First-principles data

Formula  Symmetry  System  Theory  Result
Sc2Ni2N3Br3  P-6m2  -  GGA-PBE  V/N 17 Å^3/atom
WTi4C5  R-3m  +1% biaxial strain in the (10-10) plane  GGA-PBE  lattice constant a 3.061 Å; c lattice constant 38.09 Å; D_calc 6.965 g cm⁻³; mean NN distance 2.164 Å; minimum first-shell distance around W 2.175 Å; distance from W to its farthest first-shell neighbor 2.186 Å